crystal & space group & case & experiment & method & remark & result \\
\hline
MoSnO4 & Cmmm & under +3.6% shear between [010] and [100] & - & PBEsol & - & magnetic moment 0.00 μB per atom \\
Cs2CdS2O6 & R-3m & - & - & SevenNet-0+D3(BJ) (machine-learned potential) & - & shear modulus (Hill average) 8.22 GPa; Young's modulus (Hill average) 22.65 GPa; elastic constant C11 72.78 GPa; elastic constant C12 36.57 GPa; elastic constant C13 14.18 GPa; elastic constant C33 33.69 GPa \\
Li3FeP2O8 & P21/m & - & - & PBE+U & - & magnetic moment 0.00 μB per atom \\
Be5Pd & F-43m & - & - & PBE & - & bulk modulus 149 GPa \\
Ti2V2CN & C2/m & +0.5% biaxial strain parallel to (001) & - & PBEsol & - & volume 11.5 Å³ per atom \\
TlGaPAs & Pmm2 & under uniaxial strain of +2% in the [001] direction & - & r2SCAN+D3(BJ) & - & lowest optical phonon at the zone centre (negative if imaginary) 52.00 cm⁻¹ \\
HfZrO4 & I41/a & +3% biaxial strain parallel to (001) & - & PBEsol & - & volume 11.5 Å³ per atom \\
PtCo3SnS2 & R-3m & - & - & LDA (VWN) & - & computed band gap 0.00 eV \\
TiSi2C3 & P3m1 & under uniaxial strain of +1% in the [0001] direction & - & PBE & - & volume 11.5 Å³ per atom \\
pyrochlore AgTaO3 & Fd-3m & +2.4% biaxial strain in (110), no Poisson relaxation & - & r2SCAN & - & electron effective mass 0.44 electron masses \\
CdZnS2 & P3m1 & +3% biaxial strain parallel to (0001) & - & PBE & doubtful & mean electronic relative permittivity 6.136; long-wavelength refractive index (mean over directions) 2.477 \\
Sb4SeTe5 & P1 & +1% biaxial strain parallel to (010) & - & r2SCAN+D3(BJ) & - & volume 32.2 Å³ per atom \\
hexagonal Na3Bi & P63/mmc & - & - & PBE & - & lowest optical phonon at the zone centre (negative if imaginary) -32.99 cm⁻¹ \\
BaSrTi2O6 & R3m & +2% biaxial strain parallel to (0001) & - & rigid-ion Morse (force field) & doubtful & volume 12.8 Å³ per atom \\
ZnCd3S4 & P-43m & - & - & Stillinger-Weber (force field) & - & shear modulus (Hill average) 38.56 GPa; Young's modulus (Hill average) 96.48 GPa; elastic constant C11 107.7 GPa; elastic constant C12 43.07 GPa; elastic constant C44 43.40 GPa; Poisson's ratio (Hill average) 0.251 \\
Ba2SnPbO6 & P4/mmm & - & - & PBE & doubtful & density of states within about 0.2 eV of the Fermi level 0.046 states/eV per atom \\
SnGeO4 & I-4 & using the SnSiO4 cell parameters & - & PBE & doubtful & hole mass (harmonic mean over directions) 4.065 m_e \\
TiCo & Pm-3m & - & - & WC & - & magnetic moment 0.33 μB per atom \\
KLiTe & P4/nmm & -1.5% biaxial strain parallel to (001) & - & GW (G0W0 from PBE) & - & computed smallest direct gap 3.923 eV \\
Mg5S2Se2Te & R3m & - & - & PBE & - & electron effective mass 0.22 electron masses \\
ScAl3C3 & P63/mmc & +2.25% biaxial strain in (0001), no Poisson relaxation & - & r2SCAN & - & mean distance to the nearest neighbour 2.090 Å; shortest distance from C to its first shell of neighbours 1.975 Å; longest distance from C to its first shell of neighbours 2.097 Å \\
InAlN2 & Cm & Cm ordering, 58% unlike pairs & - & PBEsol & - & volume 12.8 Å³ per atom \\
C11b TaNi2 & - & - & a = 3.16, c = 7.95 Å (Cr2Al type, X-ray powder diffraction) & PBE & - & lattice constant a 3.176 Å; lattice constant c 7.891 Å; density 12.45 g/cm³; mean distance to the nearest neighbour 2.600 Å; shortest distance from Ta to its first shell of neighbours 2.600 Å; longest distance from Ta to its first shell of neighbours 2.635 Å \\
Ga4PbSi & R3m & +2% uniaxial strain along [0001] & - & TPSS & - & density of states within about 0.2 eV of the Fermi level 0.422 states/eV per atom \\